Computed values

compound & method & result \\
\hline
As replacing Si in atomic layer 3 of the interface between amorphous Ti₀.₅₀(Si,Ge)0.50 and Si₀.₅Ge₀.₅ (site 2, coordinated to 2 Ge and 2 Si, wide sample 10) & r2SCAN (our DFT code, on VASP's structure) & segregation energy from the bulk -0.65 eV; shift of the electron barrier -0.310 eV \\
sample 2 of the contact of amorphous Ti₀.₅₀(Si,Ge)0.50 on Si₀.₅Ge₀.₅ with Ge replaced by P at plane 4, site 3 (1 Ge and 3 Si neighbours) & HSE06 (our DFT code, unrelaxed) & segregation energy from the bulk -0.34 eV; shift of the electron barrier -0.431 eV \\
B for Si in plane 1 (site 1, with 1 Ti, 1 Ge and 3 Si as neighbours) at a contact of amorphous Ti0.50(Si,Ge)0.50 on Si0.5Ge0.5, sample 18 & r2SCAN (VASP, relaxed) & segregation energy from the bulk -0.65 eV; shift of the electron barrier 0.180 eV; volume added by the dopant -8.22 Å³ \\
Se in a void on the film side of the a-Ti₀.₅₀(Si,Ge)0.50/Si₀.₅Ge₀.₅ interface (sample 3, site 1, coordinated by 1 Ti, 4 Ge and 4 Si) & HSE06+SOC & segregation energy from the bulk -1.83 eV; shift of the electron barrier 0.015 eV \\
P for Si in plane 4 (site 3, with 4 Si as neighbours) at a contact of amorphous Co0.50Si0.50 on Si, sample 2 & HSE06 (VASP, unrelaxed, k points: 4) & segregation energy from the bulk -0.73 eV; shift of the electron barrier -1.03 eV \\
a-Ti₀.₃₃Si₀.₆₇/Si (contact sample 4, dopant: B_Si, plane 5, site 4, NN: 4 Si) & r2SCAN (our DFT code, unrelaxed) & segregation energy from the bulk -0.03 eV; shift of the electron barrier 1.06 eV \\
Al for Si in plane 3 (site 1, with 4 Si as neighbours) at a contact of amorphous Ti0.50Si0.50 on Si, sample 2 & r2SCAN (our DFT code, on VASP's structure) & segregation energy from the bulk -1.07 eV; shift of the electron barrier 0.247 eV \\
Sn substituting for Si on the film side of the interface between Si and amorphous Ti₀.₅₀Si₀.₅₀ (sample 3, site 4, coordinated by 7 Ti and 3 Si) & HSE06+SOC & segregation energy from the bulk 1.15 eV; shift of the electron barrier 0.02 eV \\
S for Si in plane 2 (site 1, with 4 Si as neighbours) at a contact of amorphous Ti0.50Si0.50 on Si, sample 14 & r2SCAN (our DFT code, unrelaxed, k points: 4) & segregation energy from the bulk -1.50 eV; shift of the electron barrier -0.260 eV \\
a-Ti₀.₅₀Si₀.₅₀/Si (contact sample 26, dopant: As_Si, plane 3, site 4, NN: 4 Si) & r2SCAN (our DFT code, unrelaxed, k points: 2) & segregation energy from the bulk -0.15 eV; shift of the electron barrier -0.228 eV \\
substitutional P on Si site 8, coordinated by 4 Ti and 5 Si, on the film side of the interface between Si and amorphous Ti₀.₅₀Si₀.₅₀ (wide sample 4) & r2SCAN (VASP, relaxed, force limit: 0.015) & segregation energy from the bulk -0.49 eV; shift of the electron barrier 0.045 eV; volume added by the dopant 8.66 Å³ \\
Sb_Si at the a-Ti₀.₅₀Si₀.₅₀/Si contact (sample 7, plane 1, site 3, neighbours: 4 Ti, 2 Si) & r2SCAN (VASP, unrelaxed) & segregation energy from the bulk -1.25 eV; shift of the electron barrier -0.092 eV \\
Al replacing Si in atomic layer 3 of the interface between amorphous Ti₀.₅₀(Si,Ge)0.50 and Si₀.₅Ge₀.₅ (site 1, coordinated to 1 Ge and 3 Si, wide sample 3) & HSE06+SOC & segregation energy from the bulk -0.38 eV; shift of the electron barrier 0.189 eV \\
sample 4 of the contact of amorphous Ti₀.₅₀(Si,Ge)0.50 on Si₀.₅Ge₀.₅ with Ge replaced by Sb at plane 4, site 3 (1 Ge and 3 Si neighbours) & HSE06+SOC & segregation energy from the bulk -0.49 eV; shift of the electron barrier -0.519 eV \\
Ga for Ge in the film (site 15, with 5 Ti, 2 Ge and 2 Si as neighbours) at a contact of amorphous Ti0.50(Si,Ge)0.50 on Si0.5Ge0.5, wide sample 4 & HSE06+SOC & segregation energy from the bulk -0.83 eV; shift of the electron barrier -0.002 eV \\
In for Ge in plane 4 (site 3, with 2 Ge and 2 Si as neighbours) at a contact of amorphous Ti0.50(Si,Ge)0.50 on Si0.5Ge0.5, sample 10 & HSE06+SOC & segregation energy from the bulk -0.37 eV; shift of the electron barrier 0.547 eV \\
substitutional S on Ge site 24 (7 Ti neighbors) in the amorphous Ti₀.₅₀(Si,Ge)0.50 contact layer on Si₀.₅Ge₀.₅ (wide sample 6) & HSE06+SOC & segregation energy from the bulk -3.21 eV; shift of the electron barrier -0.024 eV \\
substitutional Se on Si site 6, coordinated by 7 Ti and 2 Si, on the film side of the interface between Si and amorphous Ti₀.₅₀Si₀.₅₀ (wide sample 3) & r2SCAN (our DFT code, on VASP's structure) & segregation energy from the bulk -1.21 eV; shift of the electron barrier 0.038 eV \\